hexagonal PbZnOTe (P63mc) by DFT-r2SCAN => formation energy per atom -0.89 eV/atom
tetragonal carbon disulfide (P42/mnm), at 2 GPa by HSE06+D3 => min. optical phonon freq. at Γ (imag. as negative) 63.28 1/cm
hexagonal ZnIn2GeO6 (P-6m2) by MACE-MPA-0 (machine-learned potential) => formation energy per atom -1.58 eV/atom
V3Al2C2N3 (R3m) by DFT-PBEsol => average volume per atom 8.6 A^3/atom
Tl2TeCl4Br2 (I4/mmm) by LAK => m_e* 0.51 m_0
CsKTeSe (P3m1), +1.2% uniaxial strain along [11-20] by DFT-r2SCAN => average volume per atom 45.0 A^3/atom
tetragonal SrCaFe2O4 (I4/mmm) by PET-OMat-S (machine-learned potential) => min. optical phonon freq. at Γ (imag. as negative) -147.8 1/cm
cubic yttrium arsenide (Pm-3m), on the lattice of YSb by DFT-HSE06 => computed bandgap energy 0.00 eV